rhombohedral Bi₂Se₃ (R3̄m), hafnium at the bismuth position by DD-RSH-CAM -> nearest-neighbour Hf–Se distance, charge state +1 2.67 angstrom, Hf off-site displacement, q = +1 0.20 angstrom
pre-reaction complex of the gas-phase protolysis Ta(CH₃)₃(NH₂)Cl + NH₃ → Ta(CH₃)₃(NH₂)₂ + HCl, spin singlet by r²SCAN-D4//ωB97X-D3(BJ) (remark: not checked against measurements) -> enthalpy relative to the separated reactants at 298 K -43.1 kJ/mol
A-La₂O₃, hafnium–oxygen complex (Hf_{La}–Oᵢ), in the q = -1 charge state by r²SCAN (remark: such values missed their lab check, which had only other elements) -> initial-state La 3d core-level shift (CLS) in binding energy vs. pristine bulk, mean over 3 atoms 3.2 Å from the defect centre 0.20 eV, initial-state La 3d core-level shift (CLS) in binding energy vs. pristine bulk, mean over 2 atoms 4.4 Å from the defect centre -0.12 eV, initial-state La 3d BE shift vs. pristine bulk (one atom, 4.5 Å from defect center) -0.08 eV, initial-state La 3d core-level shift (CLS) in binding energy vs. pristine bulk, mean over 3 atoms 5.2 Å from the defect centre -0.48 eV, initial-state La 3d BE shift vs. pristine bulk (one atom, 5.6 Å from defect center) -0.45 eV
ZrSiO₄ (I4₁/amd), vacant oxygen site, charge +1, spin 1/2, about Cs symmetry, nucleus: Zr with 8 O at 2.11 to 2.29 Å, 3.66 Å from the atom with the most spin by PBEsol on HSE06 geometries (remark: this charge is never the stable one) -> e²qQ/h (⁹¹Zr) 22.6 MHz, Voronoi spin population of the atom 0.012 electrons
bare Mo(110) substrate, ordered monolayer of the carboxylic acid C12H25NO2 (R-COOH → RCOO* + ½ H2, R = 11-aminoundecyl), Γ = 3.58 molecules nm⁻², 1/cell by optB88-vdW on rev-vdW-DF2 geometries (remark: this kind of calculation missed its lab check; such changes were mostly too negative; noisy by about 0.05 eV; a carboxylate has bent over, and binds through its carbon too) -> ΔΦ -1.70 eV
cubic BN, bromine at the nitrogen position, each chemical potential set to the energy per atom of the pure element by rev-vdW-DF2 with HSE06 band edges (remark: not converged with the cell's size; an unsure finite-size correction; not checked against measurements) -> defect formation energy at mid-gap 12.47 eV, defect charge state q (E_F at midgap) 2 e
the reaction CH2CHCC* → CHCHCC* + H* on Si/Ti-terminated C54-TiSi2(131) (axes a < b < c) by r²SCAN+rVV10//rev-vdW-DF2 (remark: the same calculation in rev-vdW-DF2 missed its lab check) -> intrinsic activation energy of the surface step, from the adsorbed reactant 0.65 eV
V_Si near the interface of HfO₂-capped SiO₂ on Si₀.₇₅Ge₀.₂₅(001) strained to Si, site 3.1 Å inside Si₀.₇₅Ge₀.₂₅ from interface 4, where the lower (001) face of Si₀.₇₅Ge₀.₂₅ meets SiO₂, with 2 Ge and 2 Si nearest neighbours by HSE (remark: one site in one model; a nearby site is lower; a lower state of another sort isn't counted; not converged with the cell's size; this method missed its lab check) -> effective Hubbard correlation energy U of the defect at charge 0 0.38 eV, effective Hubbard correlation energy U of the defect at charge -1 0.32 eV
SiH₃Cl(ads) → SiH₃(ads) + Cl(ads) on Si-terminated NiSi₂(111) at an Cl precoverage of 9.5 nm⁻², slab area 1.15 × 10⁻¹⁴ cm² per cell by RPBE//rev-vdW-DF2 (remark: the surface itself rearranges; the layer rearranges into a higher form than its reference, and a lower one may exist) -> reverse reaction barrier with respect to separately adsorbed products 1.59 eV, transition-state energy referenced to the vapor-phase reactant 4.33 eV
adsorbate-free Al(111), F atom (bonded to Al of the surface) of reacted ClF3 (split into Cl (on Al) and 3 × F (on Al)), adsorbate coverage of 0.91 per nm² by r²SCAN ΔSCF on r²SCAN+rVV10 geometries (remark: not checked against measurements; other products may be lower) -> ΔE_B(F 1s) + Φ(adsorbate-free surface), relative to the average over 3 F bonded to Cl in gaseous ClF₃ -4.30 eV, initial-state part of the F 1s shift (relative to F bonded to Cl in gaseous ClF3, a mean over 3 such atoms, after adding the adsorbate-free surface's work function) -3.24 eV, final-state (screening) part of the F 1s shift (relative to F bonded to Cl in gaseous ClF3, a mean over 3 such atoms, after adding the adsorbate-free surface's work function) -1.06 eV
SiI₂OH* → SiIOH* + I* on the Si-terminated Mo₅Si₃(110) surface by rev-vdW-DF2 -> silicon-iodine distance in the activated complex (bond being broken) 2.77 angstrom, abs(ν_imag) at the TS, rigid slab 29 cm⁻¹, net charge on the adsorbate at the saddle point (Bader partitioning) -0.36 e, zero-point vibrational energy correction to the forward reaction barrier -0.02 eV
alpha-Al2O3 (R-3c), Ir on Al's site, charge -3, spin 1/2, about C1 symmetry, nucleus: Al with 3 O at 1.79 to 1.81 Å, 2.34 Å from the atom with the most spin by DD-PBE0 on HSE06 geometries (remark: this charge is never the stable one; the sign means little, as η is near 1) -> aluminum-27 nuclear quadrupole coupling eQV_zz/h 4.58 MHz
NiAl(100) slab with one Ag atom substituted at the Ni site 1.4 Å below its Al-terminated surface by rev-vdW-DF2 (remark: this method missed its lab check on pure metals; metastable, as a structure with a displaced host atom lies lower; reference state: run without spin, though it may be magnetic) -> energy of the impurity at this site relative to the same kind of site 4.3 Å deep (negative means more stable here) -0.14 eV
hydrogenated amorphous silicon carbonitride (SiCN:H) with 21% H (modelled as Si46N32C26H28), reaction Si-C + H2 → Si-H + H-C of one molecule with one Si-C bond, at one 1.96 Å bond picked as typical, with the attacked Si bonded to 3 N and 1 C, and the leaving C to 4 Si at angles of 111°, 122° and 127° to the bond, with the molecule beside it, before it reacts by r²SCAN+rVV10 (remark: the glass is a bond-switching model) -> Bader effective charge of the Si being attacked 2.93 e, leaving C Bader charge -2.66 e, Bader effective charge of the attacking H atom from the molecule -0.01 e, Bader charge on the transferred H atom -0.01 e
reaction Si2H6* → 2 SiH3* on Si-terminated MnP-type RhSi(011) (axes b < a < c) precovered with 8.8 Cl per nm², slab area 1.58 × 10⁻¹⁴ cm² per cell by rev-vdW-DF2 (remark: not checked against measurements; an adsorbed state may be short-lived) -> reaction energy with each species adsorbed separately -1.59 eV
substitutional carbon (C_O) with additional hydrogen near the a-SiO₂/a-InGaZnO₄ heterointerface, depth in a-InGaZnO₄ = 4.0 Å, relative to interface 1 by HSE (remark: one site in one model; the glass itself may hold the carrier; the passivant doesn't stay bonded at the defect; includes a wider rearrangement of the stack; an unsure charge correction; its depth differs with its charge; this method missed its lab check) -> thermodynamic charge-state transition energy (+7/+5) measured from the valence band top of amorphous InGaZnO₄ 2.50 eV
hydroxyl-terminated monoclinic HfO₂ (1̄11) (terminal OH: 2.3 nm⁻², bridging OH: 2.3 nm⁻², H₂O: 2.3 nm⁻²), C atom (in C5H7O2; bonded to 3 H and C; C-C 1.49 Å) of reacted acetylacetone (enol) (split into C5H7O2 (on Hf) and H (on O)), adsorbate coverage of 0.76 per nm² by PBEsol ΔSCF on r²SCAN+rVV10 geometries (remark: not checked against measurements; other products may be lower) -> C 1s core-level shift with respect to C bound to 3 H and one C in gas-phase acetylacetone, 1.50 Å from its non-hydrogen neighbour -1.37 eV
bare Rh(111), reaction Cu(acac)2 → Cu(acac)* + acac* (dissociative adsorption), 0.99 nm² cell by rev-vdW-DF2//r²SCAN+rVV10 (remark: r2SCAN+rVV10 missed its lab check on barriers; a higher saddle may lie on the way; crowded by its periodic images; its electronic state is in doubt; r2SCAN+rVV10's magnetism here may be an artefact; the saddle covers only a later part of the step; the saddle covers only part of the step) -> backward reaction barrier 0.64 eV
HCl-adsorbed GaAs(110) (surface density 6.7 HCl nm⁻², no preadsorbed species), removal of one surface atom as GaCl(g), periodic surface cell, 1.35 nm² in area by HSE06//r²SCAN+rVV10 (remark: not checked against measurements; a rebuilt layer, which a real surface needn't reach; an upper bound) -> minimum removal energy over the sites sampled, any ligands coming from the surface 1.91 eV
F adatom, Se side, on free-standing monolayer Janus 2H-WSSe by HSE (remark: a charge is only barely stable; such values missed their lab check) -> charge-state transition level (1+/0) referenced to the VBM 0.06 eV, charge-state transition level (1+/0) under the CBM 2.18 eV, (+1/0) charge transition level relative to the vacuum level -5.76 eV
amorphous In-Ga-Zn oxide (In:Ga:Zn = 1:2:1), Ga atom (bonded to 4 O and 1 H; to 4 O without the defect; 1.80 Å from the defect) at an O vacancy holding one H (charge -1; as H on metal; the missing O was bonded to 1 In and 2 Ga; nearest metals Ga at 1.9 Å, Ga at 1.9 Å, Zn at 3.0 Å, Ga at 3.1 Å and Ga at 3.2 Å) by LAK on r²SCAN geometries (remark: such values missed their lab check; a learned potential made the glass; it may ionize in a larger cell; metals trap two of the electrons, and in HSE06 such forms are almost never as stable as charge +1; includes a lasting rearrangement of the glass) -> C_Q(⁷¹Ga) 13.8 MHz
amorphous InGaZnO_x (In/Ga/Zn molar ratio 3/2/1), In atom (bonded to 6 O; 3.75 Å from the defect) at interstitial H (charge -1; as H on metal; nearest metals In at 1.8 Å, In at 2.2 Å, Ga at 3.0 Å, Zn at 3.6 Å and In at 3.7 Å) by r²SCAN (remark: not checked against measurements; a learned potential made the glass; usually not the lowest form at this charge; includes a lasting rearrangement of the glass; without the cell's charged background, about 0.2 eV higher per unit of positive charge; with the core hole its sign may differ) -> initial-state In 1s core-level shift (CLS) from the mean In binding energy in the defect-free film -0.82 eV, initial-state In 1s core-level shift (CLS) from the same atom's binding energy in the pristine structure -0.36 eV
regular As–As bond carrying 2 additional F atoms, near the Al₂O₃/As-terminated In₀.₅Ga₀.₅As(001) interface, at a depth of 1.2 Å in In₀.₅Ga₀.₅As, measured from interface 1 between its upper As-terminated (001) face and Al₂O₃ by TASK (remark: one site in one model; the passivant doesn't stay bonded at the defect; the defect moves or rebonds away from this site; includes a wider rearrangement of the stack; the same calculation in HSE06 missed its lab check) -> ε(0/-2) − E_VBM, In₀.₅Ga₀.₅As 0.40 eV
GaP, silicon–silicon complex (Si_{Ga}–Si_{Ga}), charge 0, atom: P with 2 Si at 2.25 to 2.28 Å and 2 Ga at 2.39 Å, 2.3 Å from the defect by r²SCAN ΔSCF (remark: such values missed their lab check, which had only other elements; one k-point can split like atoms by about 0.3 eV) -> ΔE_B(P 2p) relative to the perfect crystal 0.28 eV, initial-state term of ΔE_B(P 2p) (defective minus perfect crystal) 0.35 eV, final-state contribution to the P 2p core-level shift relative to the perfect crystal -0.07 eV
HCO adsorbed on Ru(0001) precovered with 11.8 F per nm², 1.02 nm² cell by rev-vdW-DF2 -> adsorbate net charge from Bader charge analysis -0.02 e, ΔWF on adsorption -0.31 eV, largest harmonic frequency of the adsorbed species 2931 cm⁻¹
a shorted capacitor of polar (Pca21) Hf0.5Zr0.5O2 (001) between RuAl(110) electrodes, 8 cation planes thick, ordered alloy, CsCl-type RuAl strained to fit the film, abrupt single-domain model, polarization counted from cubic fluorite, with 1/2 O removed and 1/2 F added for each outermost cation at its top interface, at the top electrode by TASK on r²SCAN+rVV10 geometries (remark: the same calculation in r2SCAN+rVV10 missed its lab check; includes any change in the interface's bonding) -> Φ_n(P away from electrode) − Φ_n(P toward electrode) -0.81 eV
W (Pm3̄n), vacancy-assisted molybdenum migration, W-site substitutional–vacancy pair, vacancy also on the W site by optB86b-vdW on r²SCAN geometries (remark: the same calculation in r2SCAN missed its lab check on differences between solutes) -> E_a for diffusion, equilibrium c_v 6.30 eV, extrinsic diffusion activation energy (fixed vacancy concentration) 2.69 eV
Ti-O bond-breaking step in wet etching of TiO₂ (modeled by the Ti(OH)₃-OTi(OH)₃ cluster) by liquid water, model with 4 extra explicit waters, bond hydrolysis in pure water by LC-ωPBE-D3(BJ)/SMD//B3LYP-D4 (remark: this method missed its lab check; the change with temperature is unreliable; the metal has fewer neighbors than in many solids, so may react far more easily than its film; the metal may hold too few waters; ωB97M-V's barriers on metals are below measured ones; forms with a further bridge, which can be much lower, were left out) -> base-10 logarithm of the per-bond Eyring rate (s⁻¹) in neat water at 80 °C 5.3, base-10 logarithm of the per-bond Eyring rate (s⁻¹) in neat water at 160 °C 4.4
a-InGaO (In:Ga = 1:5), Ga atom (bonded to 4 O; 3.84 Å from the defect) at an O vacancy (charge +2; the missing O was bonded to 3 Ga; nearest metals Ga at 1.8 Å, Ga at 2.3 Å, Ga at 2.4 Å, Ga at 2.5 Å and In at 3.5 Å) by r²SCAN (remark: not checked against measurements; a learned potential made the glass; without the cell's charged background, about 0.2 eV higher per unit of positive charge; with the core hole its sign may differ) -> initial-state Ga 1s core-level shift (CLS) from the mean Ga binding energy in the defect-free film 0.30 eV, initial-state Ga 1s core-level shift (CLS) from the same atom's binding energy in the pristine structure 0.08 eV
aniline adsorbed on bare zinc-blende ZnS(110), coverage 0.82 per nm², intact by HSE06-D3//r²SCAN+rVV10 (remark: the same calculation in r2SCAN+rVV10 missed its lab check) -> adsorbate binding energy E_b (more negative = stronger binding) -1.42 eV
[Rh(C₃H₄N₂)(H₂O)₅]3+ in water, octahedral, singlet, ligand bound by 1 ring N, protonated at ring N; ligand, in any protonation state: imidazole by B3LYP-D4/C-PCM with no outer waters -> bond length d(Rh–N) to the ligand's ring donor atom 1.993 angstrom, distance from Rh to the nearest coordinated water oxygen 2.045 angstrom, longest Rh–water bond distance 2.098 angstrom
protonolysis reaction MoF₅ + HN(CH₃)₂ → Mo(N(CH₃)₂)F₄ + HF in the gas phase by ωB97M-V//ωB97X-D3(BJ) -> Eckart tunneling correction factor for the highest transition state at 100 °C 1, Eckart tunneling correction factor for the highest transition state at 200 °C 1, Eckart tunneling correction factor for the highest transition state at 300 °C 1, Eckart tunneling correction factor for the highest transition state at 400 °C 1